Computed values

formula & case & functional & remark & result \\
\hline
vacant As site near the interface of Al$_{2}$O$_{3}$ with As-terminated GaAs(001) & 6.5 Å into the GaAs from interface 1, the upper As-terminated (001) face of GaAs against Al2O3, at a site bonded to 4 Ga & HSE06 hybrid DFT & one site in one model & net spin moment (charge state 0) 1 μB; shortest distance across the vacancy, Ga-Ga (charge state 0) 2.80 Å; largest Hirshfeld spin of one atom, on Ga (charge state 0) 0.34 μB \\
H_i near the SiO$_{2}$/GaN(1-100) interface & 5.3 Å into GaN from interface 1, bonded to 1 N in charge state +1 and to 3 Ga in charge state -1 & HSE06 hybrid DFT & one site in one model & net spin moment (charge state -1) 0.00 μB; length of the H atom's shortest bond, to Ga (charge state -1) 1.765 Å; intrinsic atomic orbital (IAO) charge of the H atom (charge state -1) -0.24 e \\
As on Ga's site near the interface of Al2O3 on cation-terminated In0.5Ga0.5As(001) & 9.3 Å into the In0.5Ga0.5As from interface 2, the lower cation-terminated (001) face of In0.5Ga0.5As against Al2O3, at a site bonded to 4 As & HSE06 hybrid DFT & one site in one model & net spin moment (charge state +1) 1 μB; length of the As atom's shortest bond, to As (charge state +1) 2.540 Å; intrinsic atomic orbital (IAO) charge of the As atom (charge state +1) 0.25 e; largest Hirshfeld spin of one atom, on As (charge state +1) 0.17 μB \\
C on an outer site of N in free-standing monolayer MoSi2N4 & - & HSE06 hybrid DFT & a carrier spreads over the cell; such sites, shapes and spins missed their lab check & net spin moment (charge 0) 1 μB; distance from the C atom to its nearest neighbour, Si (charge 0) 1.76 Å; Bader charge of the C atom (charge 0) -2.73 e \\